Formula	Space group	Method	Result
AlCo$_2$Mo$_2$	Immm	SevenNet-0 (machine-learned potential)	volume per atom 13.7 Å3/atom
Cd7ZnS7Se	R3m	r2SCAN	volume per atom 25.1 Å3/atom
Na$_2$Te$_4$TiZn	I$\bar{4}$	MS2	computed bandgap 1.12 eV
HgScAlSe2Te2	C2	HSE06	density 5.156 g/cm³; average nearest-neighbor distance 2.543 Å; a 8.384 Å; unit-cell edge length b 12.06 Å; lattice parameter c 6.044 Å; conventional-cell β 133.7 °